H-passivated Si(001)-(2×1), reaction GaCl3(g) + H* → GaCl2* + HCl(g) (exchange with a surface group; the two bonds swap partners) at a surface Si atom, 2.36 nm² slab cell
functional: ωB97M-V//r2SCAN+rVV10
remark: not checked against measurements
barrier height referenced to the adsorbed state: 1.49 eV
ETS relative to separated reactants: 0.82 eV
activation energy of the reverse reaction starting from the adsorbed products: 1.00 eV
overall reaction barrier, maximum energy rise from any state to a subsequent state, including product desorption: 1.49 eV

single gas-phase pair of neutral S and Ga atoms, spin-polarized (unrestricted), lowest state found
functional: scalar-relativistic r2SCAN
net number of unpaired electrons at 1.1 Å: 1
net number of unpaired electrons at 1.2 Å: 1
net number of unpaired electrons at 1.3 Å: 1
net number of unpaired electrons at 1.4 Å: 1
net number of unpaired electrons at 1.5 Å: 1
net number of unpaired electrons at 1.6 Å: 1

surface-hydroxylated α-Al2O3(0001) with bridge-bonded OH at an areal density of 15.3 nm⁻², band of the O-H stretch of hydrogen-bonded OH bonded to two Al and Hf (2 modes per cell) at the reacting site after the step O-H* + HfI4 → O-HfI3* + HI, lateral cell size 1.4 nm²
functional: r2SCAN+rVV10
remark: such values missed their lab check in r2SCAN+rVV10; the product may have lower forms
lowest harmonic normal-mode frequency within the band: 3361 1/cm
highest harmonic frequency in the band: 3384 1/cm

nickel monoaluminide (Pm-3m)
functional: PBEsol on rescaled r2SCAN geometries
remark: not checked against measurements
bulk ballistic conductance per unit area along [100] at room temperature: 0.995 ×10¹⁵ S/m²

a-InGaZnO4, Ga atom (bonded to 5 O; 3.94 Å from the defect) at an O vacancy holding one H (charge +1; as H on metal; the missing O was bonded to 1 Ga and 2 Zn; nearest metals Ga at 1.7 Å, Zn at 2.2 Å, Zn at 2.3 Å, Ga at 3.2 Å and Ga at 3.4 Å)
functional: r²SCAN
remark: not checked against measurements; a learned potential made the glass; without the cell's charged background, about 0.2 eV higher per unit of positive charge; with the core hole its sign may differ
Ga 1s BE shift (initial state only) vs. mean Ga BE of the defect-free film: 0.17 eV
defect-induced initial-state shift in the Ga 1s binding energy of the same atom: -0.02 eV

the reaction CNH2* → CNH* + H* on N-terminated ε-TaN(10-11)
functional: rev-vdW-DF2
remark: not checked against measurements
ΔEr (each adsorbed species calculated separately): -0.82 eV

AcOOH oxidation in aqueous medium of the Ge–Si bond in a cluster mimicking SiGe beneath a native oxide film (Ge(OSiH3)(SiH3)2-SiH3), extra explicit H2O: 3, etchant: 1 mol/L, reaction type: multistep oxidation
functional: r2SCAN-D4/SMD//B3LYP-D4
remark: this method missed its lab check; the change with temperature is unreliable; ωB97M-V's barriers for Ge and SiGe are far above those from measured etch rates
log10 k (Eyring, per bond, k in s⁻¹, 80 °C, 1 M etchant): 0.6

insertion reaction Ta(CH3)3Cl2 + SiH2 → Ta(SiH2CH3)(CH3)2Cl2 in the gas phase
functional: PBE0-D3(BJ)//ωB97X-D3(BJ)
remark: the same calculation in ωB97M-V missed its lab check on transition metals' reaction enthalpies
enthalpy of reaction at 298 K: -248.6 kJ/mol

Ge-terminated Si(001)-(2×1), clean apart from the reaction site, with Ge as the top atomic layer, reaction GeH2* → GeH* + H* (decomposition of an adsorbed fragment; the group's H moves to a surface Ge atom that is bonded to its site) bridging neighbouring atoms of two dimers in one row (Ge and Ge), 2.36 nm² slab cell
functional: HSE06-D3(BJ)//r2SCAN+rVV10
remark: not checked against measurements; the reference surface relaxed to a lower form
reaction energy ΔE: 0.02 eV
reaction energy for forming the product at the most favorable site found: -0.57 eV

reaction Ir(CH2CHCHCH2)Cp(g) + N2H4(g) → Ir(s) + 9/2 C2H2(g) + 3 H2(g) + N2(g)
functional: r2SCAN+rVV10//rev-vdW-DF2
remark: this method missed its lab check, putting depositions too far uphill
reaction energy (electronic): 9.38 eV
thermodynamic driving force as ΔG of reaction at 200 °C, each gas at 1 bar: 3.66 eV
thermodynamic driving force as ΔG of reaction at 300 °C, each gas at 1 bar: 2.69 eV
thermodynamic driving force as ΔG of reaction at 400 °C, each gas at 1 bar: 1.70 eV

aqueous species AsOCl(OH)⁻, singlet, trigonal-pyramidal structure
functional: B3LYP-D4/C-PCM with no outer waters
arsenic–chlorine bond length: 2.464 Å
As–O(oxo) bond distance: 1.677 Å
bond distance between arsenic and the hydroxyl oxygen: 1.848 Å

gas-phase silylation SiH2Cl2 + SiH2Cl2 → SiH2ClSiHCl2 + HCl
functional: ωB97X-D3(BJ)
Si-Si distance (new bond in the first product): 2.32 Å
Si-Si Mayer bond order (new bond in the first product): 0.91
Hirshfeld charge of the reaction-site Si atom in the first product: 0.25 e
length of the new hydrogen–chlorine bond in the second reaction product: 1.28 Å
Mayer bond order of the new H-Cl bond in the second product: 0.99

ZnO (P63mc) at a doping level of 1.2×10²¹ cm⁻³ (2.78% substitution of Zn by Mo), ordered doping, neutral 3m-symmetry centers, lattice parameters constrained to undoped r2SCAN values, excluding spin-orbit coupling
functional: LAK on r2SCAN geometries
remark: not checked against measurements
ratio of doped to pristine band group velocity at the Fermi level, with supercell folding corrected for: 0.93
unfolded spectral weight at the Fermi level: 91 %
relative Mo weight in the band's Fermi-surface states: 4.3 %
wavefunction weight of the undoped band on the replaced atom at kF: 1.2 %

MgO (Fm-3m), Na on Mg's site
functional: r2SCAN with HSE06 band edges + a polaron self-interaction correction
remark: the host's gap may be too narrow; this method missed its lab check
(0/-1) charge transition level above the VBM: 1.17 eV
(0/-1) charge transition level below the CBM: 5.37 eV

extra O atom at an interstitial site near the amorphous HfO2/amorphous In3GaZn2O8 interface, 0.9 Å into the amorphous HfO2 from interface 1, bonded to 2 Hf + 1 O at charge +1, bonded to 1 Hf + 1 In + 1 Zn at charge -2
functional: HSE
remark: one site in one model; shallow levels aren't counted
stable charge state at the a-In3GaZn2O8 VBM: 1 e
defect charge state with the Fermi level at the conduction band edge of amorphous In3GaZn2O8: -2 e

bare Si(100) in the p(2×2) buckled-dimer reconstruction relative to OH-terminated amorphous Al2O3 (7.2 groups/nm²), initial uptake of PH3 with no inhibitor, precursor pressure at the surface 10 Pa
functional: transition-state theory on HSE06-D3(BJ)//r2SCAN+rVV10 (no better than guessing on published processes)
remark: r2SCAN+rVV10 missed its lab check on sticking probabilities; first steps on ideal surfaces, not a film's selectivity; one patch of a glass that a learned potential made; the limits are for a further step that takes 1 s or no time; the slab has a lower form; this approach missed its lab check on selectivity; uptake on bare Si may be too low
lower bound on log10 of the uptake rate on bare silicon relative to Al2O3 at 400 °C: 8.4
lower bound on log10 of the uptake rate on bare silicon relative to Al2O3 at 500 °C: 6.0
lower bound on log10 of the uptake rate on bare silicon relative to Al2O3 at 600 °C: 3.7
upper-bound log10 relative uptake rate on clean, unpassivated Si with respect to Al2O3 at 400 °C: 16.4
upper-bound log10 relative uptake rate on clean, unpassivated Si with respect to Al2O3 at 500 °C: 15.9
upper-bound log10 relative uptake rate on clean, unpassivated Si with respect to Al2O3 at 600 °C: 14.5

1L MoS2 covered by amorphous HfO2, mean line of the regular O atoms inside the amorphous HfO2 in a stack
functional: HSE06 ΔSCF on HSE06+D3(BJ) geometries
remark: one small model of the interface
core-level O 1s binding energy (from the valence band maximum of monolayer MoS2, calibrated to one measured line): 528.33 eV

the aqueous cleavage of the Si-N bond of Si(OH)2-NH in the ring Si(OH)2NH(SiH2NH) (a cluster model of silicon nitride) by HF, 3 further explicit waters, etchant at 1 mol/L, direct path with no adduct
functional: B3LYP-D4/C-PCM
remark: this method missed its lab check; ωB97M-V's Si-N barriers are far below those from measured etch rates
Gibbs free energy increase at 25 °C between the two points that define the ωB97M-V barrier: 52.8 kJ/mol

gaseous 4-NCC6H4NH2, name: 4-aminobenzonitrile
functional: binary-encounter-Bethe (BEB) theory on Hartree-Fock orbitals with an ωB97M-V threshold
remark: not checked against measurements
kiz (Maxwellian, Te = 2 eV): 5.2e-16 m³/s
kiz (Maxwellian, Te = 3 eV): 3.6e-15 m³/s
kiz (Maxwellian, Te = 5 eV): 2.1e-14 m³/s
kiz (Maxwellian, Te = 10 eV): 1.1e-13 m³/s

Si2CN4 (Aea2), S on N's site, on the 8b site with 1 C neighbours at a mean 1.21 Å
functional: DD-RSH-CAM
remark: this method missed its lab check
(+1/0) charge transition level above the VBM: 3.60 eV
(+1/0) charge transition level below the CBM: 3.87 eV
(0/-1) charge transition level above the VBM: 4.65 eV
(0/-1) charge transition level below the CBM: 2.81 eV

reaction Al(dmap)Cl2* → Al(dmap)Cl* + Cl* on Al-terminated θ-CuAl2(001), dmap: 1-dimethylamino-2-propoxide
functional: rev-vdW-DF2
remark: this method puts whole depositions too far uphill
ΔEr (each adsorbed species calculated separately): 0.09 eV

gaseous VO(NH2)3⁺, doublet, cation of: triamidooxovanadium
functional: ωB97X-D3(BJ)
max. bond angle N-V-O: 111 °

ZrO2:Ce (Pca2₁, Ce on 6.25% of cation sites), (001) layer strained biaxially by 0%, random alloy modelled by a single Zr30Ce2O64 SQS, no domain walls, long axis as 1 and polarization direction as 3, fluorite taken as the nonpolar reference
functional: r2SCAN+rVV10
remark: not checked against measurements
e33: -1.77 C/m²
e31: -1.63 C/m²
e32: -1.92 C/m²
e15: -0.22 C/m²
e24: 0.73 C/m²

zinc-blende InSb (F-43m), Cr on In's site
functional: r2SCAN+rVV10
Cr–Sb nearest-neighbour bond length for charge 0: 2.67 Å
chromium displacement from the lattice site in the 0 charge state: 0.01 Å

gaseous BH2Ph, name: phenylborane
functional: binary-encounter-Bethe (BEB) theory on Hartree-Fock orbitals with an ωB97M-V threshold
remark: not checked against measurements
kiz (Maxwellian, Te = 2 eV): 4.4e-16 m³/s
kiz (Maxwellian, Te = 3 eV): 3.3e-15 m³/s
kiz (Maxwellian, Te = 5 eV): 2e-14 m³/s
kiz (Maxwellian, Te = 10 eV): 1e-13 m³/s

Ge1 Pd1 Ti1 (Pnma), structure optimized with r2SCAN, axes chosen so that c > a > b
functional: r²SCAN
remark: its Fermi surface is small, so slight doping could change this greatly
ρ₀λ product along a (constant mean free path approximation): 194 ×10⁻¹⁶ Ω m²
ρλ along the b axis at constant λ: 127 ×10⁻¹⁶ Ω m²
resistivity–mean free path product for transport along c, constant-λ approximation: 170 ×10⁻¹⁶ Ω m²
resistivity-mean free path product ρλ in the constant-λ approximation (from the orientationally averaged conductivity): 159 ×10⁻¹⁶ Ω m²

3C-silicon carbide, C(Si)-O(C) pair, energetically preferred configuration in each charge state
functional: HSE
remark: not checked against measurements
lowest principal value of the elastic dipole tensor for q = +1, EF = E_VBM (positive = expansive): -21.4 eV
middle principal elastic dipole moment at charge +1, Fermi level at VBM (sign convention: positive expands the crystal): -21.4 eV
maximum principal elastic dipole, charge +1, EF − E_VBM = 0 (positive for expansion): 6.8 eV

Cu (111), bare, reaction [C2H5S]* + HfCp(NMe2)3 → NMe2* + [C2H5S]Hf(C5H5)(NMe2)2 (HfCp(NMe2)3 = (cyclopentadienyl)tris(dimethylamido)hafnium) at a full inhibitor layer of ethanethiol (bound by EtSH → C2H5S* + ½ H2; 6.1 per nm²), less one molecule per cell,, lateral cell area: 1.48 nm²
functional: optB88-vdW//r2SCAN+rVV10
remark: not checked against measurements; the separated products may be too high
overall reaction energy, separated reactants to separated products: 1.16 eV

amorphous indium gallium oxide with an atomic In:Ga ratio of 2:1, Ga atom (neighbours O at 1.83, 1.93, 2.03 and 2.11 Å; H at 1.62 Å; nearest metal In at 3.10 Å; 1.62 Å from the defect) at an O vacancy holding two H (charge 0; as two H on metals; the missing O was bonded to 3 In and 1 Ga; nearest metals Ga at 1.9 Å, In at 2.2 Å, In at 2.3 Å, In at 2.5 Å and In at 3.4 Å)
functional: LAK on r2SCAN geometries
remark: such values missed their lab check; a learned potential made the glass
gallium-71 quadrupolar coupling C_Q: -19.8 MHz
EFG asymmetry parameter η: 0.78

Ta2O5 (amorphous), one H2O molecule, guest in the most stable position of one cell, its centre 2.19 Å from the nearest atom of the empty glass, nearest guest–host pair H–O at 2.04 Å
functional: rev-vdW-DF2 on r2SCAN+rVV10 geometries
remark: not checked against measurements; a learned potential made the glass; for the intact gas, which may also react with the glass
solution energy E_sol (gas-phase reference, negative = bound): -0.64 eV

chlorinated monoclinic HfO2(-111) (2.3 terminal + 6.9 bridging Cl nm⁻²), etch step *HfCl2 + *O + HF(g) + HF(g) → *HfCl2-F + *O-H + HF(g) (HF splitting its H-F bond over HfCl2 and O, with a second HF as the proton's relay), at a site where one Hf atom starts bonded to O at 1.98, O at 2.03, O at 2.06, O at 2.17, O at 2.31, Cl at 2.42, Cl at 2.73 Å, 1.31 nm² cell
functional: r2SCAN+rVV10
remark: not checked against measurements; a higher saddle may lie on the way; includes the strain of a crowded layer
E(TS) − E(adsorbed state): 1.27 eV
transition state energy with respect to the separated reactants: 0.49 eV
Ea,rev (from the adsorbed products): 0.61 eV

e + MoBr2(CO)4 → CO + MoBr2(CO)3+ + 2e (dissociative ionization, gas phase)
functional: r2SCAN-D4//ωB97X-D3(BJ)
remark: not checked against measurements
Eth (thermochemical, 0 K): 9.44 eV